Calculated properties

compound  space group  theory  remark  result
CsSrI3  Cmcm  DFT (r2SCAN)  without LO-TO splitting  highest zone-center phonon 130 cm-1
As4 Ba3 Mo2  F-43m  DFT (r2SCAN)  -  density 4.65 g/cm³; energy above competing phases 149 meV/atom; cohesive energy 4.03 eV/atom
Ce3 Er1 Eu1 N5  C2/m  DFT (r2SCAN)  4f moments left out  largest atomic moment 6.50 μB; size of the spin polarisation at Fermi level 82 %; lead of parallel spins over the best other order 6 meV per magnetic atom
Cu9 Mn4 Ni2 Pd1  P4/mmm  DFT (r2SCAN)  -  largest atomic moment 3.85 μB; magnetisation 0.00 T; size of the spin polarisation at Fermi level 0.00 %; lead of parallel spins over the best other order -77 meV per magnetic atom
Ba2 In2 N4 Sn1  P-1  DFT (r2SCAN)  -  density 5.30 g/cm³; energy above competing phases 79 meV/atom; cohesive energy 3.89 eV/atom; states at Fermi level 0.36 per eV per atom
Co1 Fe1 Mg3 S5  P1  DFT (r2SCAN)  -  volume 21.2 Å³/atom
Al1 B2 Rh5 Sc2  P4/mmm  DFT (r2SCAN)  -  formation energy -0.70 eV/atom
NiIn3O6  Pcca  r²SCAN+U  -  density 6.81 g/cm³; energy above competing phases 79 meV/atom